Simulation summary

crystal; space group; case; functional; remark; effective mass of electrons [mₑ]
ZnNi2V2O8; Cmce; -; PBEsol; -; 3.21
KLiHgS2; I-4m2; -; LDA; -; 0.17
CsKMnF2Cl4; I-4m2; -; r²SCAN; -; 1.20
Au2GeS3; Cmc21; -; r²SCAN; -; 0.51
Hf2P2Se; P-3m1; -; r²SCAN; -; 0.37
BSi2As; I-42d; -; vdW-DF2; doubtful; 0.33
Ag3TaSSe3; R3m; -; r²SCAN; -; 0.53
Pb2CdSnS4; R3m; -; BLYP; doubtful; 0.30
AlB2AsPSb; Cm; -; vdW-DF-cx; doubtful: the gap is so narrow that the bands may be inverted; 0.39
LiSr2LaSe4; P2/m; -; PBEsol; -; 0.44
CaIn2PbI6; R3; -; AK13; -; 1.42
Sr4P2HBr; R-3m; -; PBEsol; -; 0.73
Cs3RbN6Br2; P4; -; AM05; doubtful; 0.69
Ca4Mg2Te5S; C2/m; -; EV93; doubtful; 0.55
Na2InAlS4; I-4; -; r2SCAN+SOC; -; 0.34
magnesite (magnesium carbonate); -; +1.5% biaxial strain parallel to (0001); WC; -; 1.19
Cs2CuAuI6; I4/mmm; -; PBEsol; doubtful: two programs disagree under PBEsol; 0.34
CuInCl4; I-4; -; vdW-DF-cx; -; 0.49
HgAlSI; P3m1; -; WC; -; 0.26
K2Li2TiSe4; C2/m; -; HSE12; doubtful; 0.59
Ga5P2As3; Imm2; -; vdW-DF-C09; -; 0.06
Au2CdSiS4; I-42m; -; HISS; -; 0.19
K2Au2Se3S; Amm2; -; PBEsol; -; 0.68
Ca3MgPNI2; Pm; -; r2SCAN+rVV10; -; 0.49